Computed values

Within DFT (LDA), Sc3Ti3FeBi2 intermetallic in P-62m, #189 (remark: doubtful) is found to have a mean atomic volume of 19.4 Å³ per atom. Within DFT-PBEsol, Y2Fe2In intermetallic in P2/m, #10 is found to have a mean atomic volume of 20.0 Å³ per atom. Within PET-MAD-S 1.6+D3(BJ) (machine-learned potential), ZnCdSiF8 in Cm, #8 is found to have a mean atomic volume of 11.1 Å³ per atom. Within DFT-HSE06, CsTl2NbTeSe3 in Cm, #8 is found to have a mean atomic volume of 36.9 Å³ per atom. indium palladium antimonide (InPd4Sb3) in Imm2, #44 was studied in PET-MAD-S 1.6 (machine-learned potential), where its mean atomic volume equals 20.5 Å³ per atom. SrCuBi intermetallic in P63/mmc, #194 was studied in DFT-r2SCAN, where its mean atomic volume equals 27.7 Å³ per atom. Within DFT-PBEsol, cobalt nickel boride (CoNiB2) in Pm, #6 is found to have a mean atomic volume of 7.7 Å³ per atom. IrGaAl4 in I41/amd was studied in PET-OMAD-S (machine-learned potential), where its mean atomic volume equals 17.5 Å³ per atom.